DFT results

Formula & System & Theory & Remark & Minimum segregation energy over all sites, relative to an interstitial site in bulk Mo (negative if bound) [eV] \\
\hline
O at the Σ5 (001) twist grain boundary in bcc Mo & one solute atom per 0.99 nm² & RPBE & the same calculation in r2SCAN missed its lab check & -2.39 \\